Formula, Space group, Theory, Result
tetragonal Sr3Ga2O6, I4/mmm, "HSE06 with spin-orbit coupling where it matters, at 300 K", n-type DOS effective mass m_d* at the HSE06 level 0.43 mₑ
Li2In2SiSe6, Cc, r2SCAN, hydrogenic donor binding energy 59.9 meV; orbit radius of a donor electron in the hydrogenic model 12.8 Å; static dielectric constant for point-charge screening 9.5